DFT results

## amorphous Ga-Zn-O with Ga:Zn = 1:2, Zn atom (bonded to 4 O; 3.90 Å from the defect) at an O vacancy holding two H (charge 0; as two H on metals; the missing O was bonded to 1 Ga and 3 Zn; nearest metals Ga at 1.7 Å, Zn at 2.2 Å, Zn at 2.4 Å, Zn at 2.5 Å and Zn at 3.3 Å)
HSE06 on r2SCAN geometries results
remark: such values missed their lab check; a learned potential made the glass; includes a lasting rearrangement of the glass
electric quadrupole interaction constant C_Q(⁶⁷Zn): 16.4 MHz

## a-GeSe2, reaction Se-Se + H2S → Se-SH + H-Se of one molecule with one Se-Se bond, at one 2.34 Å bond picked for a low transition state and for a low product, with the attacked Se bonded to 1 Se and 1 Ge, and the leaving Se to 1 Se and 1 Ge at an angle of 101° to the bond
PBE0-D3(BJ) on r2SCAN+rVV10 geometries results
remark: a learned potential made the glass; a higher saddle may lie on the way
calculated supercell bandgap at the Γ point in the transition state: 2.50 eV

## Ti2N (P4_2/mnm), bromine interstitial defect (Br_i), ground-state configuration, Br adjacent to 8 Ti and 4 N
r2SCAN meta-GGA results
QTAIM atomic charge q(Br): -0.92 e
V_Bader(Br): 18.0 Å³

## C_O + H near the interface of amorphous SiO2 on amorphous InGaZnO4, z = 1.7 Å into amorphous InGaZnO4, with z = 0 at interface 1
TASK results
remark: one site in one model; a metastable level in HSE06; the passivant doesn't stay bonded at the defect; includes a wider rearrangement of the stack; the same calculation in HSE06 missed its lab check
(+3/+2) charge transition level above the VBM of amorphous InGaZnO4: 2.21 eV

## γ-InSe in space group R3m with P on 6.25% of its Se sites, N(P) = 1.1×10²¹ cm⁻³, layered bulk, q = 0 dopants in a periodic supercell, site adjacent to 3 In on the −z side of its layer, cell fixed at the host r2SCAN+rVV10 lattice, dopant site 3m, spin-orbit coupling not included
LAK on r2SCAN+rVV10 geometries results
remark: the same calculation in HSE06 missed its lab check; another form is close in energy, and other methods may prefer it
calculated doped-minus-undoped band gap difference using the host-like band edges: -0.133 eV

## RuCl adsorbed on Al/Ru-terminated RuAl(110)
rev-vdW-DF2 results
remark: this method missed its lab check
E_form (ref. Ru(s), HCl(g), H2(g)): -0.15 eV

## amorphous In-Zn-O with In:Zn = 1:2, Zn atom (bonded to 5 O; 2.71 Å from the defect) at interstitial H (charge +1; as a hydroxyl; nearest metals Zn at 2.5 Å, Zn at 2.5 Å, Zn at 2.7 Å, Zn at 2.7 Å and In at 2.8 Å)
r2SCAN meta-GGA results
remark: such values missed their lab check; a learned potential made the glass
electric quadrupole interaction constant C_Q(⁶⁷Zn): 24.3 MHz
quadrupole asymmetry parameter η: 0.64

## amorphous HfO2 film on amorphous InGaZn4O7, O atom (bonded to 1 Ga at 1.88 Å, 1 In at 2.13 Å and 1 Hf at 2.15 Å; bonded to the added Hf; 3.3 Å into the amorphous InGaZn4O7 from the interface) at Hf on Zn's site with added H (charge +3; 3.5 Å into the amorphous InGaZn4O7 from the interface) in a stack
HSE06 ΔSCF results
remark: atoms' shifts narrowly missed their lab check; one small model of the interface; includes a wider rearrangement of the stack
ΔBE (O 1s, same atom, with defect minus without): 0.47 eV

## P-4m2 phase of Si3Ge with beryllium substituted for 2.08% of its silicon atoms (7.5×10²⁰ dopants per cm³), chemically ordered alloy, neutral supercell dopants, site coordinated by 2 Si + 2 Ge, host r2SCAN lattice constants, mm2 site symmetry, SOC neglected
r2SCAN meta-GGA results
remark: not checked against measurements; another form is close in energy, and other methods may prefer it
doping-induced valence band edge shift (aligned at the host cores): 0.181 eV
Bloch spectral weight of the VB edge: 95 %
Be-projected weight of the valence-band edge: 3.1 %
ΔE_C on doping (host-core aligned): 0.098 eV
band-unfolding weight of the CBM state: 98 %
percentage contribution of beryllium to the conduction band minimum (CBM): 0.8 %

## amorphous Ga-Zn-O with Ga:Zn = 1:1, Zn atom (bonded to 3 O; to 4 O without the defect; 2.49 Å from the defect) at interstitial H (charge -1; as a hydroxyl; nearest metals Zn at 2.3 Å, Zn at 2.5 Å, Zn at 2.6 Å, Zn at 2.6 Å and Ga at 2.8 Å)
LAK on r2SCAN geometries results
remark: such values missed their lab check; a learned potential made the glass; metals trap two of the electrons
electric quadrupole interaction constant C_Q(⁶⁷Zn): -24.8 MHz

## S adsorbed on clean Mo(211), coverage 12.4 nm⁻², 0.97 nm² surface cell
r2SCAN+rVV10 results
remark: a rebuilt layer, which a real surface needn't reach; from a provisional projection; r2SCAN+rVV10's magnetism here may be an artefact
initial-state average ICOHP of the back bonds to Mo left unbroken, for surface Mo that gains 1 added S neighbors: -2.03 eV
avg. ICOHP (Mo–Mo back bonds, intact), after modification, surface Mo bound to 1 added S: -1.99 eV

## amorphous oxide with a metal composition of In:Ga:Zn = 2:1:2, O atom (of a hydroxyl; neighbours Zn at 1.99 Å (which has 4 O), Ga at 2.05 Å (6 O), Zn at 2.08 Å (5 O); H at 0.969 Å; 0.97 Å from the defect) at interstitial H (charge +1; as a hydroxyl; nearest metals Zn at 2.3 Å, Ga at 2.5 Å, Zn at 2.5 Å, In at 2.7 Å and Ga at 2.9 Å)
r2SCAN meta-GGA results
remark: not checked against measurements; a learned potential made the glass; without the cell's charged background, about 0.2 eV higher per unit of positive charge; with the core hole its sign may differ
initial-state O 1s core-level binding energy shift relative to the O average in the defect-free film: 0.46 eV
defect-induced initial-state shift in the O 1s binding energy of the same atom: 0.81 eV

## rock-salt MgO with 2 Al for Mg and 1 Mg vacancy in 16 formula units, lowest arrangement found, stress-free, space group I4/mmm, pseudocubic axes a ≤ b ≤ c, single domain at 0 K and fixed strain
DFT-LDA results
remark: not checked against measurements; r2SCAN+rVV10 misses the rise in permittivity seen in real (Be,Mg)O films
a-axis relative permittivity between −1 and +1 MV/cm: 17.7
ΔP_a at E = 1 MV/cm: 1.48 μC/cm²
energy storage density at 1 MV/cm along the a axis: 0.73 J/cm³

## MoC (P-6m2), sodium hopping between interstitial positions
r2SCAN meta-GGA results
remark: not checked against measurements
E_m in the (001) plane: 0.86 eV
activation energy for migration in three dimensions: 1.21 eV
formation energy of the highest transition state for Na migration, referenced to bulk Na: 11.31 eV

## cubic SrTiO3 (Pm-3m), Sc on Sr's site
HSE06 hybrid DFT results
shortest Sc–O bond length, q = +1: 2.04 Å
Sc dopant offset from the lattice site at q = +1: 0.78 Å

## unsupported 6-cation-layer (010) slab cleaved from ferroelectric o-ZrO2 (Pca21), c-axis polarization, 1 HF added to each side of the slab, in-plane cell area 27 Å²
HSE06 on r2SCAN+rVV10 geometries results
remark: not checked against measurements; the bare film is only metastable; sensitive to the arrangement of H
ionisation energy minus that of the adsorbate-free film (taken from the bulk valence band edge, mean of both sides): 0.61 eV

## amorphous In-Ga-O with In:Ga = 1:5, Ga atom (with a share of the trapped electrons; neighbours O at 1.89, 1.91 and 2.03 Å; nearest metal Ga at 2.44 Å; 2.77 Å from the defect) at interstitial H (charge -1; as a hydroxyl; nearest metals Ga at 2.2 Å, In at 2.6 Å, Ga at 2.8 Å, Ga at 2.8 Å and Ga at 3.1 Å)
r2SCAN ΔSCF results
remark: not checked against measurements; a learned potential made the glass; metals trap two of the electrons, and in HSE06 such forms are almost never as stable as charge +1; includes a lasting rearrangement of the glass; without the cell's charged background, about 0.2 eV higher per unit of positive charge
XPS chemical shift ΔE_b of the Ga 2p level relative to its mean in the defect-free film: -0.45 eV

## HfZrO4 (Pc), Al on Hf's site next to C on O's site, polar orthorhombic phase, Hf and Zr in alternate (001) planes, charge 0, spin 1/2, on the O site with 2 Hf and 1 Zr at a mean 2.11 Å, about C1 symmetry, nucleus: Zr with 7 O at 2.09 to 2.26 Å, 3.15 Å from the atom with the most spin
DD-PBE0 on HSE06 geometries results
⁹¹Zr nuclear quadrupole coupling constant (NQCC): -37.4 MHz
spin-up minus spin-down electron count in the atom's Voronoi cell: 0.009 electrons

## amorphous Ga2O3, O atom (bonded to 3 Ga at 1.84 to 1.88 Å), no defects, quench #7
r2SCAN with semicore states results
remark: such values missed their lab check; a learned potential made the glass
oxygen-17 quadrupolar coupling C_Q: 5.74 MHz

## interstitial H atom near the interface of In0.5Ga0.5P strained in-plane to GaAs(001), 5.3 Å into the In0.5Ga0.5P from interface 1, bonded to 1 P at charge +1, bonded to 1 Ga at charge -1, Fermi level at the VBM of GaAs, against H2 molecules
HISS results
remark: one site in one model; not checked against measurements
formation energy of the 0 charge state: 1.96 eV

## borophosphosilicate glass (BPSG) with 3 B and 2 P atoms per 14 Si atoms (Si28B6P4O75 cell), reaction P-O + HBr → P-Br + H-O of one molecule with one P-O bond, at one 1.56 Å bond picked for a low transition state, with the attacked P bonded to 4 O, and the leaving O to 1 B and 1 P at an angle of 110° to the bond, in the product
r2SCAN+rVV10 results
remark: the glass is a bond-switching model; other bonds change too
net charge on the attacked P by Bader partitioning: 3.32 e
net Bader charge on the departing O: -1.43 e
Bader charge of the bromine from the molecule: -0.30 e
Bader charge on the transferred H atom: 0.61 e

## polar orthorhombic (Pca21) ZrO2 with Sc on 6.25% of the cation sites and H on 3.12% of the anion sites, zero stress, one Zr30Sc2O62H2 special quasirandom structure (SQS)
r2SCAN meta-GGA results
remark: not checked against measurements
lattice constant a: 5.275 Å
cell parameter b: 5.067 Å
c-axis lattice parameter: 5.100 Å

## product complex of the gas-phase protolysis Ti(N(CH3)2)2Cl2 + HI → Ti(N(CH3)2)Cl2I + HN(CH3)2, total electron spin 0
ωB97M-V//ωB97X-D3(BJ) results
remark: not checked against measurements
ΔH(298 K) relative to separated reactants: -110.5 kJ mol⁻¹

## (10-14) surface of MgCl2, ligand transfer Cl* + Ga(CH3)3 → CH3* + GaCl(CH3)2, which hands CH3 to a top Mg atom (originally bonded to 5 Cl), 1.56 nm² surface cell
ωB97M-V//r2SCAN+rVV10 results
remark: r2SCAN+rVV10 missed its lab check on barriers; no saddle was found
E(TS) − E(adsorbed state): 2.00 eV
max_(i<j) (E_j − E_i) along the reaction path, including desorption: 2.00 eV